First-principles data

Al impurity at the (101̄1) symmetric tilt boundary with [12̄10] tilt axis in hexagonal close-packed Ru, on a Ru site at a distance of 2.3 Å from the grain boundary plane, 1 solute atom per 0.66 nm² of boundary
functional: r2SCAN meta-GGA
remark: this method missed its lab check
solute segregation energy, referenced to a substitutional site in bulk Ru (negative values favour segregation): -0.14 eV